{"compound": "uncovered (100) face of copper", "system": "surface Cu atom (bonded to 8 Cu, and to Cl of the adsorbate; level with the adsorbate-free surface's top heavy atom; one of 4 alike) beside reacted MoO2Cl2 (split into ClMoO2 (on Cu) and Cl (on Cu)), coverage 0.99 per nm²", "method": "r2SCAN on r2SCAN+rVV10 geometries", "remark": "other products may be lower", "Cu Bader charge (ground state) [e]": 0.14, "Q_Bader of Cu (final state, incl. core-hole charge) [e]": 0.62}